Simulation summary

With BLYP, we obtain for CsCl-type AuLi in Pm-3m (on the lattice of AuZn) a D(E) averaged from about 0.2 eV below to about 0.2 eV above EF of 0.215 states/eV per atom, an average Fermi velocity of 10.97 10⁵ m/s, an arithmetic mean of the Voigt and Reuss shear moduli of 9.47 GPa, an E_VRH of 25.86 GPa, a single-crystal elastic constant C11 of 35.03 GPa and a single-crystal elastic constant C12 of 30.39 GPa.

Calculations on willemite-II Si3N4 in I-43d (+1.5% uniaxial strain along [111]) with GFN1-xTB (tight binding) (remark: doubtful) yield a mh* (harmonic average over directions) of 2.392 m_0.